Q: What does MACE-MPA-0+D3(BJ) (machine-learned potential) give for Si2Se2SO (C2, no. 5)?
A: The Si2S3O–Si2Se3O mixing energy (C2 endmembers as reference) is 3.409 meV atom⁻¹.